TASK gives a C dangling bond (backed by three Si) with Al in place of the C near the interface of SiO2 on the polar faces of 4H-SiC (0.9 Å into the 4H-SiC from interface 2, the C face, (000-1), of 4H-SiC against SiO2) (remark: one site in one model; one charge is only metastable; its depth differs with its charge; the same calculation in HSE06 missed its lab check) a -1/-2 CTL referenced to the 4H-SiC VBM of 3.49 eV.